formula, space group, system, lab value, method, remark, result
Ga4NP2As, Pm, "neutral P vacancy (site 1 of 2), 32-atom cell", -, DFT (PBEsol), -, theoretical HOMO-LUMO energy gap ΔE_HL 0.000 eV
Rh7Ni, Immm, -, -, DFT (r2SCAN), -, lattice parameter a 5.345 angstrom; length of lattice vector b 5.338 angstrom; unit cell dimension c 7.546 angstrom; crystal density 12.02 g/cm3; average nearest-neighbor distance ⟨d_NN⟩ 2.669 angstrom; mean separation ⟨d⟩ between nickel and its 12 closest neighbors 2.670 angstrom
BHf4In2N, "P-3m1, No. 164", -, -, BEEF-vdW, -, D(E) averaged from about 0.4 eV below to about 0.4 eV above E_F 0.391 states/eV per atom
stibnite S3Sb2, "Pnma, No. 62", "two-dimensional crystal, 1 layer", -, r2SCAN+rVV10, -, conduction band minimum below the vacuum level 4.08 eV
Ga2Al2BAs5, R3m, "(11-20) surface, 7.8 Å film", -, DFT (r2SCAN), -, conduction band minimum below the vacuum level 4.13 eV
CuSe, "Cmcm, No. 63", "P dopant on a Se site (4-fold site), 1 in 18", -, hybrid DFT (HSE06), -, D(E) averaged from about 0.4 eV below to about 0.4 eV above E_F 0.275 states/eV per atom
GeNb2, "I4/mcm, No. 140", "Hf dopant on a Nb site, 1 in 16", -, PET-OMAD-S (machine-learned potential), -, substitution energy E_sub -0.40 eV
AlAs2In2Sb, "I-4m2, No. 119", "(100)-oriented surface, 4.3 Å film", -, DFT (PBEsol), -, theoretical E_g^dir 1.023 eV
Au5Sb3, "Pmm2, No. 25", "neutral Sb-site vacancy (site 1 of 3), 32-atom cell, Au-rich", -, DFT (PBEsol), doubtful: a reported test of magnetic order or of stability may not show what is said of it, energy of formation 0.33 eV
Ag3LaSb2, "P-3m1, No. 164", "(10-10)-oriented surface, 4.0 Å film", -, DFT (r2SCAN), -, average nearest-neighbor distance ⟨d_NN⟩ 2.817 angstrom; film thickness t from the outermost nuclear positions 2.519 angstrom; shortest interatomic distance 2.713 angstrom
SrAgIn2Sn, I4mm, "(100) surface, 6.9 Å film", -, BEEF-vdW, -, D(E) averaged from about 0.2 eV below to about 0.2 eV above E_F 0.433 states/eV per atom
Ba2O6RuTi, "I4/mmm, No. 139", "neutral interstitial O, 30-atom cell, from the pure elements", -, MACE-MPA-0 (machine-learned potential), -, energy of formation 1.85 eV
zinc-blende TeZn, -, "Ti dopant on a Zn site, 1 in 16", undoped TeZn (F-43m): band gap 2.26 eV (bulk), hybrid DFT (HSE06), -, theoretical maximum bandgap in the neighbourhood of the Fermi energy 1.879 eV; theoretical HOMO-LUMO energy gap ΔE_HL 1.879 eV; total magnetization of the cell 2 μB; largest single-site spin moment (m_max) 1.586 μB
AgPd3Te, "P21/m, No. 11", "(010)-oriented surface, 4.7 Å film", -, WC, doubtful: it includes the strain energy of another functional's geometry, surface energy 1.03 J m⁻²
Al2SSe2, Imm2, -, -, DFT (PBEsol), -, electron effective mass 0.37 m_e
ordered In0.25Ga0.75P0.5As0.5, "Pmm2, No. 25", "Pb dopant on an In site (next to 2 As and 2 P), 1 in 4", -, SCAN, doubtful: it includes the strain energy of another functional's geometry, substitution energy E_sub 1.71 eV
InPd2Sb, "P-6m2, No. 187", "Bi dopant on a Sb site, 1 in 8", -, DFT (r2SCAN), -, D(E) averaged from about 0.4 eV below to about 0.4 eV above E_F 0.464 states/eV per atom
Al3MgRu2, "P4/mmm, No. 123", -, -, SevenNet-l3i5 (machine-learned potential), -, lowest q = 0 optical phonon frequency ν_opt (minus sign if imaginary) 85.03 cm⁻¹
MoV3, -, "(100)-oriented film, about 9 Å thick ({100} on the underlying cubic axes)", -, hybrid DFT (HSE06), -, work function φ 3.76 eV
ordered BaIn3.5Al0.5, "P-4m2, No. 115", -, -, DFT (PBEsol), -, D(E) averaged from about 0.4 eV below to about 0.4 eV above E_F 0.304 states/eV per atom
ZnHg7Se2Te4S2, P1, -, -, SevenNet-l3i5+D3(BJ) (machine-learned potential), -, enthalpy of mixing ΔH_mix from the Cm end members Zn4SeTe2S and Hg4SeTe2S -2.668 meV per atom
Al2In5Sb7, "Imm2, No. 44", "neutral Sb-site vacancy (site 1 of 4), 28-atom cell, from the pure elements", -, SG4, doubtful: it includes the strain energy of another functional's geometry, energy of formation 2.43 eV
ordered Sc1.5In0.5N, "P63/mmc, No. 194", -, -, DFT (LDA), -, D(E) averaged from about 0.4 eV below to about 0.4 eV above E_F 0.367 states/eV per atom
ScHfZr6, Amm2, "neutral Sc vacancy, 32-atom cell", -, DFT (r2SCAN), -, D(E) averaged from about 0.4 eV below to about 0.4 eV above E_F 0.966 states/eV per atom
Ag2Al3Cu7, "Imm2, No. 44", "neutral Al-site vacancy (next to 2 Ag and 10 Cu), 36-atom cell, from the pure elements", -, r2SCAN+D4, doubtful: it includes the strain energy of another functional's geometry, energy of formation 1.90 eV
S2Sc6SeTe3, "C2/m, No. 12", "(010)-oriented surface, 17.4 Å film", -, r2SCAN+SOC, -, work function φ 3.13 eV
La3AlO, Cmcm, -, -, DFT (r2SCAN), -, lattice parameter a 3.873 angstrom; length of lattice vector b 13.06 angstrom; unit cell dimension c 10.24 angstrom; crystal density 5.899 g/cm3; average nearest-neighbor distance ⟨d_NN⟩ 2.723 angstrom; shortest interatomic distance 2.585 angstrom
CrGaSe3, "Cc, No. 9", "Pb dopant on a Cr site, 1 in 6", -, hybrid DFT (HSE06), doubtful: it includes the strain energy of another functional's geometry, substitution energy E_sub 2.06 eV
SnGe4O9, C2, "neutral Ge interstitial, 28-atom cell", -, DFT (PBEsol), -, theoretical maximum bandgap in the neighbourhood of the Fermi energy 1.390 eV; theoretical HOMO-LUMO energy gap ΔE_HL 0.404 eV
BiK4Rb2Sb, "P-6m2, No. 187", "Sr dopant on a Rb site (next to 3 Bi and 6 K), 25% Sr", -, DFT (LDA), -, theoretical HOMO-LUMO energy gap ΔE_HL 0.000 eV
Ni4O8Sr, "R-3m, No. 166", "Pd dopant on a Ni site (site 1 of 2), 1 in 8", -, hybrid DFT (HSE06), -, theoretical maximum bandgap in the neighbourhood of the Fermi energy 1.615 eV; theoretical HOMO-LUMO energy gap ΔE_HL 1.615 eV; total magnetization of the cell 4 μB; largest single-site spin moment (m_max) 0.880 μB
Au2CuSn4, "C2/m, No. 12", "neutral Sn-site vacancy (5-fold site), 28-atom cell, from the pure elements", -, hybrid DFT (HSE06), doubtful: it includes the strain energy of another functional's geometry, energy of formation 1.21 eV